Computed values

A C atom (bonded to 3 H and C; one of 3 alike) of intact adsorbed NEt3 on bare TiN(100) (coverage 0.86 per nm²) was studied in r2SCAN+rVV10, where its shortest C–H bond length equals 1.09 Å, its longest C-H bond distance equals 1.10 Å, its d_C-C equals 1.52 Å and its vertical offset Δz from the highest non-H atom of the pre-adsorption surface equals 2.8 Å.
Within harmonic transition-state theory on RPBE//rev-vdW-DF2, the reaction W(CH3)4* → W(CH3)3* + CH3* on Si-terminated tetragonal WSi2(112) (remark: no saddle, as the path falls straight to the products) is found to have a log10 k_fwd (s⁻¹) at 200 °C of 12.2, a log10 k_fwd (s⁻¹) at 300 °C of 12.3, a log10 k_fwd (s⁻¹) at 400 °C of 12.4 and a 300 °C reverse rate constant per site at unit coverages, log10(k/s⁻¹) of -1.1.
the O-decorated bcc Mo(110)/fcc Cu(111) interface (15.5 O atoms per nm²) (stack given from the bottom upwards, 11:14 matched surface cells, coherency strain up to 1.7%, azimuthal misorientation 4° between successive crystals' close-packed rows) was studied in r²SCAN (remark: this method missed its lab check; an idealized interface; the parted faces rebuild), where its minimum work of separation equals 1.35 J/m^2.
The aluminum–fluorine complex (Al_Ga–F_i) in ZnGaInO4 (P2/m) (Ga and Zn ordered in rows, charge +2, spin 3/2, about C1 symmetry, nucleus: Al with 5 O at 1.82 to 1.96 Å and 1 F at 1.84 Å, part of the defect, 1.96 Å from the atom with the most spin) was studied in r2SCAN on HSE06 geometries (remark: the isotropic part lacks core polarization), where its ²⁷Al isotropic hyperfine coupling constant equals -9.45 MHz and its axial part b of the aluminum-27 hyperfine interaction (A∥ = A_iso + 2b) equals 0.49 MHz.
Within r²SCAN, Fe on Si's site in α-quartz SiO2 (P3221) is found to have a shortest Fe–O bond length, q = -2 of 1.95 Å and an iron displacement from the lattice site in the -2 charge state of 0.15 Å.
atomic H adsorbed on Ru(0001) precovered with 1.9 PhEt per nm² (1.59 nm² cell, PhEt: ethylbenzene) was studied in optB88-vdW//rev-vdW-DF2 (remark: the same calculation in rev-vdW-DF2 missed its lab check on clean surfaces; the clean surface's cell may differ in width), where its coverage-induced change in adsorption energy from the clean surface (positive if weaker) equals 0.03 eV.
An In atom (bonded to 5 O; 3.89 Å from the defect) at an O vacancy (charge 0; the missing O was bonded to 1 In, 1 Ga and 2 Zn; nearest metals Ga at 1.6 Å, In at 1.7 Å, Zn at 2.4 Å, Zn at 2.5 Å and Zn at 3.5 Å) in amorphous indium gallium zinc oxide with an atomic ratio of In:Ga:Zn = 4:1:1 was studied in HSE06 on r2SCAN geometries (remark: such values missed their lab check, which had only other elements; a learned potential made the glass; the sign means little, as η is near 1), where its nuclear quadrupole interaction constant C_Q(¹¹⁵In) equals -250 MHz.
Within LC-ωPBE-D3(BJ)/SMD//B3LYP-D4, H2F3⁻-induced splitting of Si(OH)F2-OSiH3 (SiO2 model cluster) at its Si–O bond under aqueous conditions (3 added explicit waters, c(etchant) = 1 mol/L, along the associative path) (remark: this method missed its lab check) is found to have a Δ‡G at 25 °C (greatest increase from the reactants or any preceding local minimum) of 32.1 kJ/mol and a common logarithm of the transition-state theory (TST) rate per bond per second in 1 molar etchant at 25 °C of 7.2.
Within r²SCAN, the silicon–vacancy complex (SiAl–VAl) in corundum (Al2O3) (charge -2, C3 symmetry, atom: the defect's Si, with 6 O as neighbours) is found to have an ωE (stiffest axis, all other atoms clamped) of 529 cm⁻¹, a second-highest vibrational wavenumber from the single-atom partial Hessian (all other atoms frozen) of 528 cm⁻¹ and a lowest principal Einstein frequency of the atom with the rest of the lattice held fixed of 471 cm⁻¹.
Within HSE06-D3(BJ)//r2SCAN+rVV10, the reaction SiH2Cl2(g) → SiH2Cl* + Cl* (dissociative adsorption) at the two atoms of one dimer (bare Si and bare Si) on otherwise hydrogen-terminated silicon (001)-(2×1) with one germanium atom just below the adsorption site (2.36 nm² surface cell) (remark: r2SCAN+rVV10 missed its lab check on barriers) is found to have an energy barrier measured from the adsorbed state of 0.03 eV, an apparent activation energy (TS relative to the separated reactants) of -0.49 eV, an Ea,rev of 2.08 eV and an overall barrier height, largest energy difference between any state and a later, higher one of 0.03 eV.
the gas-phase reaction SnCl3(NiPr2) → SnCl3 + NiPr2 was studied in PBE0-D3(BJ), where its reactant Sn-N distance to the leaving group equals 1.987 Å, its total Wiberg-Mayer bond order to the leaving ligand equals 0.86, its relaxed force constant of the cleaved bond, before cleavage equals 281 N/m, its total Bader charge of the departing ligand in the reactant complex equals -0.40 e and its electronic dissociation energy with fragments kept at their geometries in the reactant equals 261 kJ/mol.
Within LAK + Landauer transport, Ni at the Σ9 (221)[1-10] symmetric tilt grain boundary in fcc Cu (substituting for Cu, 2.61 solute atoms per nm²) (remark: the same calculation in r2SCAN missed its lab check on pure metals' clean boundaries; the solute hardly binds there; the solute's site lies off the boundary plane; may not be converged) is found to have a solute contribution to the specific grain boundary resistance of 0.049 fΩ m², a specific resistance (resistance × area) of 0.303 fΩ m², a mean reflection coefficient for electrons of 25.6 % and a Landauer conductance per unit area of 0.8458 ×10¹⁵ S/m².
Within rev-vdW-DF2, the decomposition of chemisorbed or physisorbed HCHO to surface-bound CH2 and O on Ni/Si-terminated NiSi(111) is found to have a breaking C-O bond distance at the TS of 2.04 Å, a transition-state imaginary-mode wavenumber with immobile slab atoms, sign dropped of 436 cm⁻¹, a Bader charge on the adsorbate in the transition state (net) of -1.89 e and a zero-point vibrational energy correction to the forward reaction barrier of -0.09 eV.
Within r2SCAN-D4//PBE0-D3(BJ), the gas-phase reaction Zr(CH3O)(MeCp)2(CH3) → Zr(cyclo[C(CH2)CHCHCHCH])(MeCp)(CH3) + CH3OH (remark: not checked against measurements) is found to have a molar reaction enthalpy at 298 K of 226.8 kJ/mol.
the transition state (TS) of CH3C(O)OH(g) + Si(OCH3)(OSiH3)3(g) → Si(OH)(OSiH3)3(g) + CH3OC(CH3)O(g) (singlet path; second reactant: a molecular model of a methoxy group; surface modeled: silica) was studied in ωB97X-D3(BJ), where its breaking H–O bond length equals 1.42 Å, its Mayer bond order for the H-O bond being cleaved equals 0.32, its breaking C–O bond length equals 2.10 Å, its Mayer bond order for the C-O bond being cleaved equals 0.31, its H···O separation in the nascent bond equals 1.06 Å and its Mayer bond order of the incipient H···O bond equals 0.70.
Within transition-state theory on HSE06-D3(BJ)//r2SCAN+rVV10, the reaction [C5H7O2]* + Ru(EtCp)2 → EtCp* + [C5H7O2]Ru(EtCp)* (Ru(EtCp)2 = bis(ethylcyclopentadienyl)ruthenium) at a full inhibitor layer of acetylacetone (enol) (bound by Hacac + OH* → C5H7O2* + H2O; 3.3 per nm²) on amorphous HfO2 with 6.7 OH/nm² (surface cell area 1.19 nm², p = 10 Pa) (remark: not checked against measurements; crowded by its periodic images; from a constrained structure, not a true saddle; one patch of a glass that a learned potential made; the final products' energy is unknown; with estimated vibrations) is found to have a base-10 logarithm of the per-site net rate in s⁻¹ at 150 °C, assuming no competing reactions of -49.8, a base-10 logarithm of the per-site net rate in s⁻¹ at 250 °C, assuming no competing reactions of -40.6 and a base-10 logarithm of the per-site net rate in s⁻¹ at 350 °C, assuming no competing reactions of -34.4.
an antiparallel bilayer of SnSe2 on ZrSe2 in AbC CbA stacking (atomic planes listed from the bottom, A/B/C for anions, layers strained to share one in-plane unit cell) was studied in rev-vdW-DF2 (remark: not checked against measurements), where its potential step (top vacuum minus bottom vacuum) equals 72.5 mV.
Within HSE06, the oxygen–oxygen complex (O_i–O_i) in monoclinic Ga2O3 (most stable geometry for each charge state) (remark: not checked against measurements) is found to have a relaxation volume ΔV_rel of the 0 charge state of 18.2 Å^3, a slope of the defect formation energy versus biaxial strain in the (001) plane (tensile positive) for charge state 0 of -51 meV/% and a dE_f/dε (uniaxial stress ∥ [100], tensile ε > 0, q = 0) of 48 meV/%.
Within r2SCAN+rVV10, the etch step (*N)SiF3 + HF(g) → *NH + SiF4(g) (HF breaking the last Si-N back bond; once the site has reacted with 2 HF) on amorphous Si3N4 with 4.3 × 10¹⁴ F/cm² and 4.3 × 10¹⁴ NH/cm² (reaction site: Si, initial bonds to F: 1.57, 1.58 and 1.58 Å, to N: 1.67 Å, bond broken: 1.67 Å, cell area: 1.16 nm²) (remark: its edge-sharing tetrahedra may be unusually reactive; one patch of a glass that a learned potential made; one site of one small amorphous model; the surface is metastable, as it has a lower form) is found to have a computed E_LUMO − E_HOMO of the reacted thin slab (surface states counted, any gas product removed) of 4.21 eV.
a single gas-phase pair of neutral Na and Fe atoms (lowest potential curve found, separated-atom asymptote set to zero) was studied in scalar-relativistic CCSD(T) (remark: not checked against measurements), where its V(r = 1.6 Å) equals 4.290 eV, its V(r = 1.8 Å) equals 1.963 eV, its V(r = 2 Å) equals 0.795 eV, its V(r = 2.2 Å) equals 0.196 eV and its V(r = 2.4 Å) equals -0.077 eV.
Sn interstitial in a-Ti42C17N41 (inserted into the largest voids, then relaxed, average over sites) was studied in RPBE on r2SCAN geometries (remark: the same calculation in r2SCAN missed its lab check; a learned potential made the glass; some hops end in hardly any well; the glass settled further at some sites; single hops understate the barrier to diffusion), where its smallest single-jump activation barrier equals 1.35 eV and its formation energy of the saddle-point configuration of the lowest-barrier hop, with μ_Sn = E(bulk Sn) equals 2.85 eV.
adsorbed Al(C2H5)Cl2 on Al/Ir-terminated IrAl(110) was studied in rev-vdW-DF2 (remark: this method missed its lab check), where its adsorption energy, with more negative values meaning stronger binding equals -2.04 eV and its formation energy ΔEf with respect to solid aluminum and gaseous CH4, HCl and H2 equals -2.80 eV.
Within HSE06 ΔSCF on r2SCAN+rVV10 geometries, a surface Zn atom (bonded to 3 O, and to N of the adsorbate; 0.1 Å above the adsorbate-free surface's top heavy atom; one of 3 alike) beside the adsorbed product of the step Hf(NMe2)3* → Hf(NMe2)2* + NMe2* (earlier: Hf(NMe2)4 dissociates at its bond to NMe2) on clean (10-10) surface of wurtzite ZnO (coverage = 0.75/nm2) (remark: its lab check passed, but had no case like this; the product may have lower forms) is found to have a ΔEB(Zn 2p3/2) relative to the substrate line of 0.32 eV.
The reaction SiMe3(NMe2) → SiMe3* + NMe2* (with further changes of bonds; SiMe3(NMe2) = (dimethylamino)trimethylsilane) on hydroxylated (0001) face of hexagonal La2O3 at an areal OH density of 10.0 nm⁻² (surface cell area 1.20 nm², p = 10 Pa) was studied in transition-state theory on r2SCAN+rVV10 (remark: this method missed its lab check on sticking probabilities; other bonds change too; the slab has a lower form; the surface has many forms, and lower ones may exist; with estimated vibrations), where its base-10 logarithm of the per-site net rate in s⁻¹ at 150 °C, assuming no competing reactions equals -7.2, its base-10 logarithm of the per-site net rate in s⁻¹ at 250 °C, assuming no competing reactions equals -6.4, its base-10 logarithm of the per-site net rate in s⁻¹ at 350 °C, assuming no competing reactions equals -5.9 and its base-10 logarithm of the per-site net rate in s⁻¹ at 450 °C, assuming no competing reactions equals -5.6.
fluorite AuAl2(110) with a flat, clean surface (in-plane cell area 153 Å²) was studied in r²SCAN (remark: the bare face reconstructs in this cell), where its top interlayer relaxation Δd12 (negative = contraction) equals -1.5 %.
Within LAK on r2SCAN geometries, a Zn atom (bonded to 5 O; to 4 O without the defect; 2.74 Å from the defect) at interstitial H (charge +1; as a hydroxyl; nearest metals Zn at 2.3 Å, Zn at 2.4 Å, Zn at 2.4 Å, Zn at 2.6 Å and Zn at 2.7 Å) in amorphous indium gallium zinc oxide with an atomic ratio of In:Ga:Zn = 1:1:4 (remark: such values missed their lab check; a learned potential made the glass; includes a lasting rearrangement of the glass) is found to have a ⁶⁷Zn NQCC (C_Q) of 23.2 MHz.
Within PBEsol ΔSCF on r2SCAN+rVV10 geometries, an F atom (bonded to 2 Al of the surface) of reacted CF2 (split into CF (on Al and Ni) and F (on Al)) on clean NiAl(110) slab (coverage = 1.08/nm2) (remark: not checked against measurements; other products may be lower) is found to have a chemical shift of the fluorine 1s binding energy relative to fluorine bonded to carbon in CF2 vapour, corrected by adding the work function of the adsorbate-free surface of -5.85 eV.
Within r2SCAN on HSE06 geometries, the boron–vacancy complex (BC–VC) in 4H-SiC (4H polytype, charge 0, spin 1/2, on the quasi-cubic site of C and the quasi-cubic site of C, about C1 symmetry, nucleus: Si with 2 C at 1.87 Å and 1 B at 1.92 Å, 3.23 Å from the atom with the most spin) (remark: the isotropic part lacks core polarization) is found to have an isotropic hyperfine constant a(²⁹Si) of -103 MHz and a ²⁹Si anisotropic hyperfine parameter b (with A∥ = a + 2b) of -10.8 MHz.
Within r2SCAN+rVV10, an isolated slab with 2 metal-atom layers built from bulk P42/nmc Hf0.5Zr0.5O2 in the (110) orientation (indexed with a = 3.6 Å, b = 3.6 Å, c = 5.2 Å, alternating Hf/Zr layers, coverage of 2 H2O per 26 Å² surface cell on each side) (remark: the same calculation in HSE06 missed its lab check; sensitive to the arrangement of H; the k-mesh can miss a band edge) is found to have an ionisation energy from the bulk band edge (mean of both faces) of 5.91 eV.
the gas-phase dissociative ionization e⁻ + GeH3(iPr) → GeH2(iPr)⁺ + H + 2 e⁻ was studied in CCSD(T)//ωB97X-D3(BJ) (remark: not checked against measurements), where its thermochemical threshold at 0 K equals 10.72 eV.
Within r2SCAN-D4//ωB97X-D3(BJ), the gas-phase ion-pair formation e⁻ + PH2(tBu) → PH(tBu)⁺ (rearranged) + H⁻ + e⁻ (remark: not checked against measurements) is found to have a thermochemical threshold at 0 K of 9.24 eV.
the bcc Mo(110) / D019 Al3Y(0001) junction (stack given from the bottom upwards, 20:4 matched surface cells, coherency strain up to 2.4%, azimuthal misorientation 24° between successive crystals' close-packed rows) was studied in r²SCAN (remark: an idealized interface), where its interface plane spacing, Mo (lower) / Al3Y (upper) equals 2.33 Å, its closest Mo–Al contact across the lower Mo/upper Al3Y interface equals 2.52 Å and its closest Mo–Y contact across the lower Mo/upper Al3Y interface equals 2.80 Å.